Simulation summary

Q: What does r2SCAN ΔSCF on r2SCAN+rVV10 geometries give for a surface W atom (bonded to 10 W, and to O of the adsorbate; level with the adsorbate-free surface's top heavy atom; one of 2 alike) beside reacted SOCl2 (split into S (on W), O (on W) and 2 × Cl (on W)) on clean W(110) surface (coverage 0.88 × 10¹⁴ cm⁻²) (remark: its lab check passed, but had no case like this; other products may be lower)?
A: The W 4f7/2 core-level binding energy relative to EF (calibrated against one experimental peak) is 31.33 eV, the W 4f7/2 binding energy shift relative to the substrate peak is -0.06 eV, the initial-state contribution to the W 4f7/2 core-level shift relative to the substrate peak is 0.07 eV and the W 4f7/2 XPS shift due to final-state effects, measured from the substrate's own peak is -0.13 eV.

Task: estimate the r2SCAN result for an O atom (bonded to 3 In and 1 Zn; 2.76 Å from the defect) at an O vacancy with one H 2.5 Å away (charge -1; as H on metal; the missing O was bonded to 3 In and 1 Zn; the metals nearest to the vacant site are In at 1.6 Å, In at 1.8 Å, Zn at 2.7 Å, In at 2.7 Å and In at 3.3 Å) in a-InGaZnO (In:Ga:Zn = 5:1:3) (remark: such values missed their lab check; a learned potential made the glass; metals trap two of the electrons, and in HSE06 such forms are almost never as stable as charge +1).
Answer: nuclear quadrupole coupling constant C_Q of ¹⁷O 2.55 MHz and quadrupole asymmetry parameter η 0.70

Q: What does optB88-vdW//rev-vdW-DF2 give for the reaction 13/3 ScSi(s) + ScCp2Cl(g) → 1/3 ScCl3(s) + 5 ScH2(s) + 13/3 SiC(s) + 17/3 C(s) (remark: this method missed its lab check, putting depositions too far uphill)?
A: The ZPE-uncorrected reaction energy (electronic energies only) is -6.46 eV, the free energy of reaction, ΔGr, at 200 °C and a partial pressure of 1 bar for each gas is -5.58 eV, the free energy of reaction, ΔGr, at 300 °C and a partial pressure of 1 bar for each gas is -5.22 eV and the free energy of reaction, ΔGr, at 400 °C and a partial pressure of 1 bar for each gas is -4.85 eV.

Task: estimate the r2SCAN-D4/SMD//B3LYP-D4 result for the breaking of the silicon-silicon bond in SiH(SiH3)2-SiH3 (a molecular model of silicon) by the F⁻ ion in water (etchant 1 mol dm⁻³, 1 additional explicit solvent water, associative mechanism) (remark: this method missed its lab check; with so few waters the barrier may be far off).
Answer: Gibbs free energy barrier at 25 °C (largest rise from the reactants or any preceding minimum) 79.1 kJ mol⁻¹ and base-10 logarithm of the per-bond Eyring rate in s⁻¹ at 25 °C and an etchant concentration of 1 mol L⁻¹ -1.1

Task: estimate the HISS result for a •Si≡O_3 centre near the Si(111)/SiO2 interface (model 2) (1.2 Å into the amorphous SiO2 from interface 1, total charge 0, reaction: Si• + H2 → Si-H + H) (remark: one path at one site in one model; the same calculation in HSE06 missed its lab check).
Answer: forward activation energy 0.44 eV, reverse reaction barrier 0.24 eV and reaction energy ΔEr (EFS − EIS) 0.21 eV

Q: What does r2SCAN+rVV10//rev-vdW-DF2 give for CH2OH adsorbed on Ru(0001) precovered with 2.5 acac per nm² (1.59 nm² cell, acac: acetylacetonate) (remark: the same calculation in rev-vdW-DF2 missed its lab check on clean surfaces)?
A: The ΔEf (vs. CH4(g), H2O(g), H2(g)) is 0.95 eV.

Task: estimate the r2SCAN result for an In atom (bonded to 5 O; to 6 O without the defect; 3.79 Å from the defect) at an O vacancy (charge 0; the missing O was bonded to 2 In and 2 Zn; nearest metals In at 1.5 Å, In at 2.0 Å, Zn at 2.5 Å, Zn at 2.9 Å and Zn at 3.0 Å) in amorphous In-Zn oxide (In:Zn = 1:3) (remark: not checked against measurements; a learned potential made the glass; includes a lasting rearrangement of the glass; with the core hole its sign may differ).
Answer: initial-state ΔBE(In 1s) vs. the In mean in the defect-free film 0.19 eV and ΔEB(In 1s, initial state) with respect to the same site in the defect-free cell 0.17 eV

Q: What does ωB97M-V//ωB97X-D3(BJ) give for gaseous Co(tmeda)(C2H5)Cl (tmeda: tetramethylethylenediamine)?
A: The ground-state spin multiplicity is 4.

Task: estimate the r2SCAN result for a Ga atom (bonded to 4 O; to 5 O without the defect; 2.26 Å from the defect) at an O vacancy (charge +2; the missing O was bonded to 1 In, 1 Ga and 2 Zn; nearest metals Zn at 1.5 Å, Ga at 2.3 Å, In at 2.4 Å, Ga at 3.2 Å and Zn at 3.3 Å) in amorphous InGaZnO4 with a low mass density of 5.53 g cm⁻³ (remark: such values missed their lab check; a learned potential made the glass; the sign means little, as η is near 1).
Answer: nuclear quadrupole coupling constant C_Q of ⁷¹Ga -13.9 MHz and quadrupole asymmetry parameter η 0.90

Task: estimate the r2SCAN result for Na migration by the vacancy mechanism in Ta2N (P-31m) (on Ta's site, paired with a vacancy of Ta).
Answer: Bader atomic charge of sodium in the transition-state configuration 0.78 e, magnetic moment of Na at the transition state 0 μ_B, saddle-point relaxation volume 1.0 Å3 and minimum Na-N distance at the transition state 2.23 angstrom

Q: What does r2SCAN ΔSCF on r2SCAN+rVV10 geometries give for a Hf atom (bonded to 4 Cl, and to C of the surface) of intact adsorbed HfCl4 on bare diamond(100), with symmetric dimers (2×1) (coverage 0.99 × 10¹⁴ cm⁻²) (remark: not checked against measurements; a lower magnetic state wasn't used; less sure for a transition metal in a compound)?
A: The initial-state component of the Hf 4f7/2 binding energy shift with respect to Hf coordinated by 4 Cl atoms in gaseous HfCl4 is -0.13 eV.

Q: What does r2SCAN+rVV10 give for Re_3 on Si(111):CH3, one CH3 per outermost Si atom (without surface reaction) (remark: this method missed its lab check; rests on an intact structure that is metastable against reacting with the surface; the flat form may be barely stable, or a saddle)?
A: The energy of the heaped or upright form relative to the flat-lying form is -0.48 eV.

Q: What does B3LYP-D4/C-PCM with 12 explicit outer waters give for aqueous [Ag(C2H4NO2)(OH)]⁻ (linear, singlet, ligand bound by 1 amine N; ligand, in any protonation state: glycinate)?
A: The average Ag–N(amine) bond length is 2.150 angstrom, the average Ag–O(hydroxide) bond length is 2.120 angstrom, the number of solute–H···OH₂ hydrogen bonds to the outer waters is 1 and the H-bond count with outer waters (solute as acceptor) is 7.

Q: What does ωB97M(2)//PBE0-D3(BJ) give for the gas-phase reaction CHCCHCCO → CHCCCCO + H?
A: The ΔHr(T = 298 K) is 347.8 kJ mol⁻¹.

Q: What does rev-vdW-DF2 give for rhodium (100) substrate carrying an adsorbed layer of atomic oxygen (periodic surface cell of 1.16 square nanometres) (remark: the surface itself rearranges)?
A: The work function for an areal density of 5.2 adsorbates per nm² is 5.73 eV, the mean net charge per adsorbate from Bader analysis, coverage 5.2 per nm² is -0.76 e, the work function for an areal density of 7.7 adsorbates per nm² is 6.13 eV, the mean net charge per adsorbate from Bader analysis, coverage 7.7 per nm² is -0.73 e, the work function for an areal density of 10.3 adsorbates per nm² is 6.60 eV and the mean net charge per adsorbate from Bader analysis, coverage 10.3 per nm² is -0.70 e.

Task: estimate the rev-vdW-DF2 result for the band of the O-H stretch of weakly hydrogen-bonded OH bonded to Hf and two La (one mode per cell) at the reacting site after the step O-HfCl3* + H2O → O-HfCl2(OH)* + HCl (earlier: HfCl4 binds at O-H and loses Cl as HCl) on hydroxylated hexagonal La2O3(0001) with 10.0 × 10¹⁴ OH per cm² (slab model with a cell area of 1.2 nm²) (remark: one of several forms of this termination; the product may have lower forms).
Answer: mean bond length ⟨r⟩ of the stretching bonds 0.979 angstrom